Computed values

At the r2SCAN+rVV10 level, the reaction O-H* + MgCp2 → O-Mg(C5H5)* + CpH (first ligand exchange) on hydroxylated monoclinic HfO2(-111) with 2.3 terminal OH, 2.3 bridging OH and 2.3 H2O per nm² (1.31 nm² cell) shows a transition-state interatomic distance of the H–C bond made in the reaction of 1.44 Å, a transition-state interatomic distance of the Mg–O bond made in the reaction of 1.96 Å, a transition-state interatomic distance of the O–H bond broken in the reaction of 1.22 Å, a length of the shortest of 5 scissile Mg–C bonds in the TS geometry of 2.38 Å, a TS bond length r(Mg–C), longest of 5 bonds broken in the reaction of 3.32 Å and a lower bound on the imaginary vibrational wavenumber of the transition state of 944 1/cm.